Calculated properties

According to DFT-PBEsol, MgNiO3 (R-3) (remark: doubtful) has a hole effective mass m$_h$* harmonically averaged over directions of 4.698 m₀.